Calculated properties

## tetragonal MgVPCl [P4/mmm, no. 123]
GGA-PBE results
ρ_calc: 3.314 g/cm3
mean nearest-neighbour distance: 2.558 Å
length of lattice vector a: 3.725 Å
cell parameter along the c axis: 5.115 Å
⟨d⟩ from the Cl site to its 6 NNs: 2.609 Å

## TaNbW2 [C2/m], C2/m order with 44% unlike pairs
GGA-PBE results
ρ_calc: 15.68 g/cm3
mean nearest-neighbour distance: 2.785 Å
length of lattice vector a: 5.639 Å
length of lattice vector b: 9.145 Å
cell parameter along the c axis: 5.586 Å
angle between the a and c axes of the conventional cell: 109.3 degrees